InGaZnO$_4$ (amorphous), O atom (bonded to 1 In, 1 Ga and 1 Zn; 3.09 Å from the defect) at an O vacancy (charge 0; the missing O was bonded to 2 In and 2 Ga; nearest metals In at 1.6 Å, Ga at 2.0 Å, Ga at 2.4 Å, In at 2.6 Å and Zn at 2.9 Å) / r²SCAN (remark: not checked against measurements; a learned potential made the glass; with the core hole its sign may differ) / ΔE$_B$(O 1s, initial state) with respect to the pristine-film O average -0.06 eV / initial-state O 1s core-level binding energy shift relative to the same atom in the defect-free structure 0.10 eV